Calculated properties

Task: estimate the DFT-PBE result for Ni4GeSi3 [Pm] (-1.2% biaxial strain in the (010) plane).
Answer: longest distance from Ni to its first shell of neighbours 2.777 Å and strain normal to the (010) plane 1.442 %

Task: estimate the DFT-PBE result for MnP-type NiSi [Pnma] (+1% uniaxial strain along [001]).
Answer: longest distance from Ni to its first shell of neighbours 2.726 Å and mean transverse strain -0.315 %